Calculated properties

[DD-PBE0 on HSE06 geometries] GaP, gallium–phosphorus divacancy (Va_Ga–Va_P), charge +2, spin 1, about Cs symmetry, nucleus: P with 4 Ga at 2.36 to 2.37 Å, 3.87 Å from the atom with the most spin (remark: the isotropic part lacks core polarization): ³¹P Fermi contact hyperfine constant = 14.6 MHz, ³¹P anisotropic hyperfine coupling constant b (A∥ = a + 2b) = 8.01 MHz
[PBEsol on HSE06 geometries] alpha-quartz SiO2 (P3221), Ga-P pair (Ga_Si–P_Si), charge -1, spin 1/2, about C1 symmetry, nucleus: P with 4 O at 1.54 to 1.70 Å, part of the defect and with the most spin (remark: this charge is never the stable one; the isotropic part lacks core polarization; in a test radical the isotropic part was over 25% off the all-electron value): ³¹P Fermi contact hyperfine constant = 2985 MHz, ³¹P anisotropic hyperfine coupling constant b (A∥ = a + 2b) = 122 MHz
[HSE06] beta-Si3N4, P-vacancy pair (P_Si–Va_N), charge -3, spin 1/2, on the N site with 3 Si at a mean 1.74 Å, about Cs symmetry, nucleus: P with 2 Si at 2.16 Å, part of the defect and with the most spin (remark: its atoms moved far from the named sites; the isotropic part lacks core polarization): ³¹P Fermi contact hyperfine constant = 1093 MHz, ³¹P anisotropic hyperfine coupling constant b (A∥ = a + 2b) = 196 MHz
[PBEsol on HSE06 geometries] InP, P self-interstitial (P_i), charge 0, spin 1/2, about Cs symmetry, nucleus: P with 4 In at 2.53 to 2.56 Å, 4.93 Å from the atom with the most spin, mean of 2 alike (remark: the isotropic part lacks core polarization; in a test radical the isotropic part was over 25% off the all-electron value): ³¹P Fermi contact hyperfine constant = 70.4 MHz, ³¹P anisotropic hyperfine coupling constant b (A∥ = a + 2b) = 10.1 MHz